Within GGA-PBEsol, Au_{Al} in fcc Al (remark: this method missed its lab check) is found to have a trace of the relaxation volume tensor of -1.0 Å3, a slope of the defect formation energy versus biaxial strain in the (111) plane (tensile positive) of 6 meV/% and a slope of defect formation energy vs. axial tensile strain, uniaxial stress in the [100] direction of 2 meV/%.